formula; symmetry; functional; result
La2NPRu; P4/nmm, tetragonal; r2SCAN; "electrons per atom (filled shells, P 3p) 3.4; band centre from the Fermi level (filled shells, P 3p) -4.47 eV; electrons per atom (filled shells, N 2p) 4.0; band centre from the Fermi level (filled shells, N 2p) -2.76 eV"
CaYPuO6; P-31c; r2SCAN+U; "electrons per atom (filled shells, O 2p) 4.7; band centre from the valence band top (filled shells, O 2p) -1.89 eV"
BaNi12B6; R-3m; r2SCAN; "electrons per atom (filled shells, Ba 5p) 6.0; band centre from the Fermi level (filled shells, Ba 5p) -12.91 eV; electrons per atom (filled shells, Ni 3d) 8.8; band centre from the Fermi level (filled shells, Ni 3d) -2.40 eV; electrons per atom (filled shells, B 2p) 2.8; band centre from the Fermi level (filled shells, B 2p) -4.44 eV"
Hf5In2Mo; I4/mmm, tetragonal; r2SCAN; "electrons per atom (filled shells, In 5p) 2.4; band centre from the Fermi level (filled shells, In 5p) -2.58 eV"
Mg5PdIn2Ga2; P4/mbm; r2SCAN; "electrons per atom (filled shells, Pd 4d) 9.7; band centre from the Fermi level (filled shells, Pd 4d) -3.44 eV; electrons per atom (filled shells, In 5s) 1.4; band centre from the Fermi level (filled shells, In 5s) -5.18 eV; electrons per atom (filled shells, In 5p) 2.4; band centre from the Fermi level (filled shells, In 5p) -3.02 eV"
FeGe4Ni15; P4/mmm, tetragonal; r2SCAN; "electrons per atom (filled shells, Ge 4p) 3.1; band centre from the Fermi level (filled shells, Ge 4p) -4.99 eV"
Ga4RhZn; I4/mcm, tetragonal; r2SCAN; "electrons per atom (filled shells, Rh 4d) 8.4; band centre from the Fermi level (filled shells, Rh 4d) -2.90 eV; electrons per atom (filled shells, Zn 3d) 9.9; band centre from the Fermi level (filled shells, Zn 3d) -7.58 eV; electrons per atom (filled shells, Ga 4s) 1.2; band centre from the Fermi level (filled shells, Ga 4s) -6.04 eV"
potassium yttrium polyphosphate (KYP4O12); P2_1, monoclinic; r2SCAN; "electrons per atom (filled shells, O 2p) 5.0; band centre from the valence band top (filled shells, O 2p) -2.89 eV"